Ge2As2Te5 (P-3m1)
functional: rev-vdW-DF2
remark: doubtful: the gap is so narrow that the bands may be inverted
hole mass (harmonic mean over directions): 0.061 m_e